First-principles data

compound; system; theory; remark; metal-atom polar displacement along the armchair axis (s = 0.18 Å) [Å]; metal-atom polar displacement along the armchair axis (s = 0.37 Å) [Å]; metal-atom polar displacement along the armchair axis (s = 0.56 Å) [Å]; metal-atom polar displacement along the armchair axis (s = 0.83 Å) [Å]; metal-atom polar displacement along the armchair axis (s = 1.25 Å) [Å]
single GeS sheet adopting the SnS crystal structure; at -4% biaxial strain, uniform polarization reversal at fixed lattice, s is the path length over all atoms; r2SCAN+rVV10; not checked against measurements; 0.49; 0.35; 0.21; 0.04; 0.00